{"compound": "AlB3N4", "space_group": "P63mc", "method": "MACE-MPA-0 (machine-learned potential)", "enthalpy of mixing ΔH_mix from the P63mc end members AlN and BN [meV/atom]": 233.5}
{"compound": "Al7BN8", "space_group": "P3m1", "method": "MACE-MPA-0 (machine-learned potential)", "enthalpy of mixing ΔH_mix from the P63mc end members AlN and BN [meV/atom]": 114.9}